Simulation summary

According to r²SCAN + spin-orbit coupling, ZrCs2I4Br2 in C2/m, No. 12 has a hole-band spin splitting of 0.00 meV, a valence-band spin-splitting coefficient α of 0.00 eV Å, an energy separation of the spin-split conduction bands of 0.00 meV and a spin-splitting coefficient α_CB of 0.00 eV Å.

At the r²SCAN level, BiInNb6 in Pm-3, No. 200 shows a Re(ε) at 633 nm of -0.22 and an absorptive part ε_2 of the complex permittivity for 633 nm light of 27.

At the r²SCAN level, YIn2CrS6 in R3 shows an electron effective mass m* of 2.20 m0.

At the r²SCAN level, In2Mg2LaSr2 in R-3m, No. 166 shows a per-atom electron population of the occupied La(5d) states of 2.6, a DOS-weighted average of E − E_F over occupied La 5d states of -1.85 eV, a per-atom electron population of the occupied La(4f) states of 0.1, a DOS-weighted average of E − E_F over occupied La 4f states of -0.99 eV, a per-atom electron population of the occupied In(5s) states of 1.4 and a DOS-weighted average of E − E_F over occupied In 5s states of -5.62 eV.

According to r²SCAN+rVV10, C12H12CdI2N2 in C2/c, No. 15 has a mean atoms-in-molecules (AIM) basin volume for N of 13.7 Å3, a mean atoms-in-molecules (AIM) basin volume for H of 6.9 Å3, a mean atoms-in-molecules (AIM) basin volume for Cd of 17.9 Å3, a mean atoms-in-molecules (AIM) basin volume for C of 9.8 Å3 and a mean atoms-in-molecules (AIM) basin volume for I of 49.6 Å3.

At the r²SCAN level, Ir2Rh3La2B4 in Fmmm, No. 69 shows a L* of 74, a colour parameter a* of 3, a b* of 5 and a C* value in CIELAB color space of 6.

According to r²SCAN, TlNaF4 in P4/mmm, No. 123 has a calculated smallest direct band-gap energy E_g,dir of 2.84 eV and a calculated E_g (with SOC) of 2.68 eV.

According to r²SCAN, Ni7Ti3 in C2/m, No. 12 has a per-atom electron population of the occupied Ti(3d) states of 3.0, a DOS-weighted average of E − E_F over occupied Ti 3d states of -2.86 eV, a per-atom electron population of the occupied Ni(3d) states of 8.8 and a DOS-weighted average of E − E_F over occupied Ni 3d states of -2.52 eV.